The reaction HfCp2Cl2 → Hf(C5H5)2Cl* + Cl* (HfCp2Cl2 = dichlorobis(cyclopentadienyl)hafnium) at a full inhibitor layer of acetic acid (bound by AcOH → C2H3O2* + ½ H2; 7.6 per nm²) on Ru(0001) (clean surface) (supercell area 1.57 nm², p$_{gas}$ = 10 Pa) was studied in transition-state theory on r2SCAN+rVV10 (remark: not checked against measurements; a surface atom is drawn up, over an unknown barrier; an inhibitor lifts off the surface, over an unknown barrier; from a constrained structure, not a true saddle; includes a rearrangement of the surface; the inhibitors move aside, over an unknown barrier; with estimated vibrations), where its log10(A / s⁻¹) for the reaction from the adsorbed state at 250 °C equals 11.6 and its log10(k/s⁻¹) from the adsorbed state at 250 °C equals -29.7. Within transition-state theory on r2SCAN+rVV10, the reaction AlMe2(OiPr) → C5H12AlO* + H* (by C-H scission; AlMe2(OiPr) = isopropoxodimethylaluminium) at a full inhibitor layer of acetic acid (bound by AcOH → C2H3O2* + ½ H2; 6.7 per nm²) on Cu(111) (clean surface) (supercell area 1.48 nm², p$_{gas}$ = 10 Pa) (remark: not checked against measurements; the inhibitors move aside, over an unknown barrier; with estimated vibrations) is found to have a log10(A / s⁻¹) for the reaction from the adsorbed state at 250 °C of 13.3 and a log10(k/s⁻¹) from the adsorbed state at 250 °C of -2.7. The reaction N-H* + HfCl4 → N-HfCl3* + HCl on β-Si$_{3}$N$_{4}$(0001) with a mixed termination of Si-H at 6.0 nm⁻² and NH at 6.0 nm⁻² (supercell area 1.50 nm², p$_{gas}$ = 10 Pa) was studied in transition-state theory on r2SCAN+rVV10 (remark: this method missed its lab check on sticking probabilities; a lower path may exist; with estimated vibrations), where its log10(A / s⁻¹) for the reaction from the adsorbed state at 250 °C equals 11.4 and its log10(k/s⁻¹) from the adsorbed state at 250 °C equals -9.7. The reaction O-H* + Mo(cht)(CO)3 → O-Mo(CO)3(cht·H)* (Mo(cht)(CO)3 = tricarbonyl(cycloheptatriene)molybdenum) at a full inhibitor layer of butylphosphonic acid (bound by BuPO3H2 + OH* → PC4H10O3* + H2O; 3.4 per nm²) on amorphous SiO2 with 4.1 OH per nm² (1.45 nm² cell, gas at 10 Pa) was studied in transition-state theory on r2SCAN+rVV10 (remark: not checked against measurements; an unconfirmed saddle; one patch of a glass that a learned potential made; the slab has a lower form; with estimated vibrations), where its log10(A / s⁻¹) for the reaction from the adsorbed state at 250 °C equals 12.6 and its log10(k/s⁻¹) from the adsorbed state at 250 °C equals -12.8.